First-principles data

a free-standing (111) film of 5 cation layers cut from monoclinic (P21/c) Hf0.5Zr0.5O2, Hf and Zr in alternate planes, with 4 × (O added as a peroxide) on each face per 49 Å² cell | r2SCAN+rVV10 (remark: not checked against measurements) | average net cation charge from Bader analysis in cation layer 1, counted from the termination with the higher vacuum level: 2.64 e | average net cation charge from Bader analysis in cation layer 2, counted from the termination with the higher vacuum level: 2.66 e | average net cation charge from Bader analysis in cation layer 3, counted from the termination with the higher vacuum level: 2.67 e | average net cation charge from Bader analysis in cation layer 4, counted from the termination with the higher vacuum level: 2.66 e | average net cation charge from Bader analysis in cation layer 5, counted from the termination with the higher vacuum level: 2.64 e
antipolar Pbca HfO₂ (100) slab in vacuum (6 cation layers), top and bottom surfaces each with 1 HF added per 26 Å², Miller indices of the 10.0 × 5.2 × 5.0 Å cell | r2SCAN+rVV10 (remark: not checked against measurements) | average net cation charge from Bader analysis in cation layer 1 from the surface, mean of both surfaces: 2.64 e | average net cation charge from Bader analysis in cation layer 2 from the surface, mean of both surfaces: 2.65 e | average net cation charge from Bader analysis in cation layer 3 from the surface, mean of both surfaces: 2.66 e
m-ZrO₂ (110) slab in vacuum (P21/c, 8 cation layers), clean surface, 1×2 supercell | r2SCAN+rVV10 (remark: not checked against measurements) | average net cation charge from Bader analysis in cation layer 1 from the surface, mean of both surfaces: 2.59 e | average net cation charge from Bader analysis in cation layer 2 from the surface, mean of both surfaces: 2.65 e | average net cation charge from Bader analysis in cation layer 3 from the surface, mean of both surfaces: 2.67 e | average net cation charge from Bader analysis in cation layer 4 from the surface, mean of both surfaces: 2.67 e